Computed values

compound & space group & theory & reflectance at 450 nm [%] & reflectance at 550 nm [%] & reflectance at 633 nm [%] & reflectance at 650 nm [%] \\
\hline
Rh5CuZn2B2 & P4/mbm & r2SCAN & 50 & 52 & 54 & 55 \\
BaPd4F12 & Im-3m & r2SCAN & 42 & 46 & 36 & 35 \\
Nb2NiCu & P4/mmm & r2SCAN & 50 & 53 & 63 & 65 \\
Ir2AuGa2 & P4/mbm & r2SCAN & 44 & 57 & 57 & 56 \\
Sc3AlO & Pm-3m & r2SCAN & 55 & 60 & 57 & 59 \\
La2PdCu3Sn4 & P-4m2 & r2SCAN & 47 & 53 & 55 & 55 \\
LaRh2Al9 & I41/amd & r2SCAN & 60 & 59 & 58 & 59 \\
Zr3Ni5 & Cmcm & r2SCAN & 55 & 60 & 60 & 60 \\
ordered VW0.5Mo0.5 & Fm-3m & r2SCAN & 57 & 58 & 58 & 58 \\
YSc3C2Se2 & P3m1 & r2SCAN & 35 & 41 & 40 & 40 \\
Ni2CuBi4 & Cmcm & r2SCAN+rVV10 & 53 & 50 & 54 & 55 \\
PtAuIn2 & P-3m1 & r2SCAN & 50 & 60 & 64 & 65 \\
BiPdS & P213 & r2SCAN & 42 & 47 & 49 & 50 \\
Hf6RhBi2 & P-62m & r2SCAN & 49 & 54 & 55 & 57 \\
Sc4NiRh & C2/c & r2SCAN & 44 & 44 & 51 & 51 \\
YbNiGe & Pnma & r2SCAN & 43 & 49 & 49 & 48 \\
MoSb & P4/nmm & r2SCAN+rVV10 & 54 & 54 & 58 & 58 \\
Sr2CuZn4Ge3 & P-4m2 & r2SCAN & 51 & 51 & 47 & 47 \\
Mg2Cu5Zn & P4/mmm & r2SCAN & 39 & 74 & 93 & 94 \\
Ti2Pt3Cu3 & R32 & r2SCAN & 52 & 51 & 53 & 54 \\
La3PSe2 & P-3m1 & r2SCAN+rVV10 & 23 & 15 & 10 & 10 \\
Mg3Ir2Cu & Cmmm & r2SCAN & 57 & 59 & 64 & 65 \\
PdZn2Al & P4/mmm & r2SCAN & 60 & 67 & 69 & 69 \\
MnIrPdAl & I-4m2 & r2SCAN & 57 & 59 & 60 & 60 \\
Co2MoGa & P4/mmm & r2SCAN & 57 & 51 & 51 & 52 \\
HoCo2B2 & I4/mmm & r2SCAN & 41 & 47 & 51 & 51 \\
MnCoGa2 & I4/mmm & r2SCAN & 52 & 55 & 54 & 55 \\
GdPdSn & Pnma & r2SCAN & 39 & 44 & 48 & 49 \\
MoMnPt2 & P4/mmm & r2SCAN & 63 & 60 & 60 & 61 \\
VNi2Ru & I-4m2 & r2SCAN & 69 & 67 & 64 & 64 \\
Ce2Ni3BeSi4 & P-4m2 & r2SCAN & 43 & 47 & 50 & 51 \\
Mg2Pd5Zn5 & C2/m & r2SCAN & 45 & 65 & 75 & 76 \\